DFT results

rev-vdW-DF2 gives an ordered monolayer of the alcohol C10H5F17O (R-OH → RO* + ½ H2, R = 1H,1H,2H,2H-perfluorodecyl) on Mo(110) (clean surface) (Γ = 3.58 molecules nm⁻², 1/cell) (remark: not checked against measurements) an average reaction energy per adsorbate (uncoated surface and gas as reference, negative = favourable) of -2.36 eV, an area-normalised energy of reaction between the uncoated substrate and the vapour (negative when exothermic) of -8.4 eV/nm² and a work function Φ of the uncoated substrate of 4.86 eV.
HSE06 gives a C dangling bond (backed by three Si, a C adatom over a second-layer C) near the interface of nitrided SiO2 on the polar faces of 4H-SiC (0.5 Å into the amorphous SiO2 from interface 1, the Si face, (0001), of 4H-SiC against nitrided SiO2, total charge +1, reaction: C-H → bare C + H in a nearby bond) (remark: one path at one site in one model; a route with other bond changes is lower; the bonds that change differ from those named; an end point may not be fully relaxed; more than one step, with one saddle converged; this method missed its lab check) a forward activation energy of 2.56 eV.
RPBE//rev-vdW-DF2 gives the reaction Co(tmeda)Cl2(g) + 2 AlH3(N(CH3)3)(g) → Co(s) + 2 AlCl(g) + CH3N(CH3)CHCHN(CH3)CH3(g) + 2 N(CH3)3(g) + 4 H2(g) (tmeda: tetramethylethylenediamine) (remark: this method missed its lab check, putting depositions too far uphill) an electronic energy of reaction of 1.65 eV, a ΔrG at 200 °C, pi = 1 bar for every gas of -2.71 eV, a ΔrG at 300 °C, pi = 1 bar for every gas of -3.51 eV and a ΔrG at 400 °C, pi = 1 bar for every gas of -4.31 eV.
r2SCAN gives an O atom (neighbours In at 2.06 Å (which has 4 O), In at 2.07 Å (4 O), In at 2.17 Å (6 O); 2.48 Å from the defect) at an O vacancy (charge +2; the missing O was bonded to 3 In; nearest metals In at 2.1 Å, In at 2.2 Å, In at 2.4 Å, Ga at 3.2 Å and In at 3.3 Å) in amorphous InGaZnO4 (remark: not checked against measurements; a learned potential made the glass; without the cell's charged background, about 0.2 eV higher per unit of positive charge; with the core hole its sign may differ) an initial-state O 1s core-level binding energy shift relative to the O average in the defect-free film of 0.43 eV and an O 1s BE shift (initial state only, same atom, defective minus pristine) of 0.96 eV.
HSE06-D3//r2SCAN+rVV10 gives CH2 on trimethylsilylated α-cristobalite SiO2(101) (2.4 OSiMe3 and 2.4 OH per nm²) (coverage 0.61 per nm², reacted: C2H5 (with CH3 from the surface, on Si)) (remark: not checked against measurements; one of several forms of this termination; other products may be lower) a reactive chemisorption energy, gas-phase reference (negative = exothermic) of -4.42 eV.
r2SCAN-D4/SMD//B3LYP-D4 with 12 explicit outer waters gives the aqueous equilibrium [Fe(C2HO4)(H2O)4]⁺ ⇌ [Fe(C2O4)(H2O)4] + H⁺ (ligand, in any protonation state: oxalate) (remark: the same calculation in ωB97M-V/SMD missed its lab check; the method's mean absolute error on like measurements is 2.6 log units) a negative base-10 logarithm of the acid dissociation constant at 25 °C of -0.5.
PBEsol gives a manganese adatom on vanadium (110) (remark: the same calculation in r2SCAN+rVV10 missed its lab check on barriers; functionals disagree on its spin) an adatom migration barrier for hopping in the most favorable direction of 0.201 eV.
r2SCAN+rVV10 gives the band of the antisymmetric Ga-Cl stretch of Cl bonded to Ga (one mode per cell) at the reacting site after the step GaCl3(g) → GaCl2* + Cl* (at two bonded surface atoms (bare Si and bare Si)) on otherwise H-covered Si(110) (1.3 nm² cell) (remark: the product may have lower forms) a d_avg of the bonds involved in the stretching mode of 2.145 Å and a Cartesian interatomic force constant along the bond of 12.9 eV/Å².
RPBE on r2SCAN geometries predicts that silver interstitial in amorphous Ru46W28N26 (relaxed from the largest voids, site-averaged) (remark: not checked against measurements; a learned potential made the glass; the glass settled further at some sites) has an insertion energy relative to bulk Ag of 1.30 eV.
r2SCAN-D4/SMD//B3LYP-D4 predicts that water-induced Sc–O bond scission in aqueous ScF2(H2O)-OSc(OH)2(H2O) (a molecular model of Sc2O3) (neat H₂O, hydrolytic route, 3 added explicit H₂O) (remark: this method missed its lab check; includes the metal's uptake of water; the metal may hold too few waters; forms with a further bridge, which can be much lower, were left out) has a free energy of the pre-reaction complex with respect to the isolated reactants at 25 °C of -91.0 kJ/mol, a ΔG‡ (Sc–O cleavage, 25 °C, vs. separated reactants) of -48.9 kJ/mol and a product-complex free energy at 25 °C, referenced to the free reactants of -63.5 kJ/mol.
rev-vdW-DF2 gives the SiHCl3 adsorbate on a tetragonal WSi2(112) slab with Si termination and a pre-existing F adlayer of 14.5 atoms nm⁻² (surface cell area 1.24 nm²) (remark: the surface itself rearranges; the layer rearranges into a lower form than its reference; the layer has a lower arrangement that the search missed; may include a further rebuilding of the surface) a net Bader charge of the adsorbate of 0.04 e, an adsorption-induced work function shift Δφ of 0.02 eV and a wavenumber of the stiffest harmonic adsorbate mode of 2148 1/cm.
r2SCAN gives a Ga atom (bonded to 4 O; to 5 O without the defect; 2.86 Å from the defect) at an O vacancy holding two H (charge +2; as one H on metal and a hydroxyl; the missing O was bonded to 3 Ga; nearest metals Ga at 1.9 Å, Ga at 2.0 Å, Ga at 2.4 Å, In at 3.3 Å and Ga at 3.3 Å) in amorphous ternary oxide containing indium and gallium in a mole ratio of 1 to 1 (remark: not checked against measurements; a learned potential made the glass; without the cell's charged background, about 0.2 eV higher per unit of positive charge; with the core hole its sign may differ) an initial-state Ga 1s core-level binding energy shift relative to the Ga average in the defect-free film of 0.13 eV and a Ga 1s BE shift (initial state only, same atom, defective minus pristine) of 0.15 eV.
r2SCAN predicts that N-on-O substitutional defect near the amorphous Al2O3/amorphous InGaZnO4 heterointerface (0.4 Å into the amorphous Al2O3 from interface 2, at a site bonded to 2 Al + 2 In, Fermi level at the VBM of amorphous InGaZnO4, against N2 molecules and O2 molecules) (remark: one site in one model; includes a wider rearrangement of the stack; not checked against measurements) has a formation energy of the +2 charge state of 3.04 eV and a formation energy of the +1 charge state of 4.17 eV.
DD-PBE0 on HSE06 geometries gives Mg_Si–Ge_Si in beta-Si3N4 (charge state -1, total spin 1/2, point group approx. Cs) a summed spin population Σρ(Ge) of 0.00 electrons, a summed spin population Σρ(Mg) of 0.00 electrons, a summed spin population Σρ(N) of 1.00 electrons and a summed spin population Σρ(Si) of 0.00 electrons.
HISS gives interstitial O near the a-HfO2/a-In2O3 interface (distance to interface 1 = 2.5 Å, in a-HfO2, local coordination 2 Hf + 1 O at q = +2, 3 Hf at q = -2) (remark: one site in one model; includes a wider rearrangement of the stack; the defect moves or rebonds away from this site; not converged with the cell's size; its depth differs with its charge; the same calculation in HSE06 missed its lab check) a (+2/-2) charge transition level above the VBM of amorphous In2O3 of 1.42 eV.
RPBE//r2SCAN+rVV10 predicts that the reaction HCl(g) → Cl(surface) + 1/2 H2(g) on Cl-covered Pd(100) at a coverage of 19.8 Cl atoms/nm², starting from the clean surface (1.21 nm² surface cell) (remark: r2SCAN+rVV10 missed its lab check; a rebuilt layer, which a real surface needn't reach; its electronic state is in doubt; r2SCAN+rVV10's magnetism here may be an artefact) has an average ΔE of reaction over the coverage range from zero to the present coverage of 0.18 eV.
rev-vdW-DF2 predicts that solid Fe(C8H10O4)(CO)3 (C8H10O4 has SMILES C=C(C(=C)C(=O)OC)C(=O)OC) (molecular crystal in the P21/c structure, primitive cell of 4 formula units) has an average Fe–C bond length of 1.950 Å, a closest intermolecular O···H contact of 2.18 Å, a min. intermol. H-H dist. of 2.24 Å, a closest intermolecular O···C contact of 3.18 Å and a closest intermolecular Fe···O contact of 4.10 Å.
r2SCAN+rVV10 on r2SCAN geometries gives the recoil ejection of RuO from the surface of initially clean Ru(0001) with 11.9 O atoms added per nm² (outward kick normal to the surface on all of RuO including shared ligands, 9 Ru-Ru, 2 Ru-O, 2 O-Ru bonds to the surface, Ru 1.20 Å below the highest atom, A = 0.76 nm², T = 0 K) (remark: the same calculation in r2SCAN missed its lab check on differences between elements' cohesive energies) an unrelaxed removal energy of neutral RuO (all atoms fixed) of 10.61 eV.
r2SCAN+rVV10//rev-vdW-DF2 predicts that CH4 adsorbed on Si/Ti-terminated Ti5Si3(0001) (remark: the same calculation in rev-vdW-DF2 missed its lab check on binding energies; run without spin, with rev-vdW-DF2's change with spin added; the program warned about an electronic state) has a Gibbs free energy change on adsorption (harmonic) at 200 °C and 10 Pa of 0.66 eV, a Gibbs free energy change on adsorption (harmonic) at 300 °C and 10 Pa of 0.85 eV and a Gibbs free energy change on adsorption (harmonic) at 400 °C and 10 Pa of 1.03 eV.
r2SCAN+rVV10 + harmonic transition-state theory on rescaled r2SCAN geometries and vibrations gives diffusion of interstitial O in CoSi2 (space group Fm-3m) (in 1 bar H2O + 1 bar H2, dilute limit assumed, compound phases excluded) (remark: not checked against measurements; one saddle of the network is mostly a move of host atoms, with an assumed prefactor; one hop wasn't confirmed by a DFT saddle, so a barrier may be higher) a log₁₀[Φ/(atoms m⁻¹ s⁻¹)] at 100 °C of -11.1, a log₁₀[Φ/(atoms m⁻¹ s⁻¹)] at 400 °C of 3.2 and a log₁₀[Φ/(atoms m⁻¹ s⁻¹)] at 800 °C of 10.0.
DD-PBE0 on HSE06 geometries predicts that Mg_B–Mg_B in BN (space group F-43m) (charge 0, spin 1, about C2v symmetry, nucleus: Mg with 4 N at 1.81 to 1.86 Å, part of the defect, 1.86 Å from the atom with the most spin, mean of 2 alike) (remark: probably depends on the cell's size) has a CQ(²⁵Mg) of 13.5 MHz and a ∫(ρ↑ − ρ↓) dV over the atom's Voronoi cell of 0.026 electrons.
r2SCAN+rVV10 predicts that Zn/Mo co-substituted Pca2₁ ZrO2 (Zn on 6.25% of cation sites, Mo on 6.25% of cation sites) (zero pressure, single Zr28Zn2Mo2O64 SQS realization, uniform (no nucleation or domain walls) switching via Pbcm with through-plane O displacement past the cations) (remark: not checked against measurements) has a ferroelectric switching barrier of 107.3 meV per formula unit, an end-point energy difference of the switching path (final minus initial) at fixed dopant arrangement of 3.8 meV per formula unit and a half the switched polarization along c of 68.8 μC cm⁻².
RPBE//rev-vdW-DF2 gives the reaction Cu(hfac)(vtms)(g) + 1/2 AlH3(N(CH3)3)(g) → Cu(s) + 1/2 AlH2(hfac)(g) + 1/2 Hhfac(g) + vtms(g) + 1/2 N(CH3)3(g) (Hhfac: hexafluoroacetylacetone (enol), hfac: hexafluoroacetylacetonate, vtms: vinyltrimethylsilane, SiC5H12) (remark: this method missed its lab check, putting depositions too far uphill) an electronic energy of reaction of -0.63 eV, a ΔrG at 200 °C, pi = 1 bar for every gas of -1.49 eV, a ΔrG at 300 °C, pi = 1 bar for every gas of -1.66 eV and a ΔrG at 400 °C, pi = 1 bar for every gas of -1.83 eV.
B3LYP-D4/C-PCM predicts that the second transition state in the aqueous cleavage of the Al-P bond of Al(OH)2(H2O)-PH2 (a cluster model of AlP) by HBr (3 further explicit waters, etchant at 1 mol/L, its parts already together, a path on which the metal first binds the new group; at this point: Al-Br forms) has an interatomic distance r(Al-P) for the bond to the departing group of 2.605 Å, an absolute value of the imaginary frequency of 116 1/cm, an internuclear distance of the nascent Al–Br bond of 3.213 Å and an angle of the bond being formed to the leaving-group bond of 75 degrees.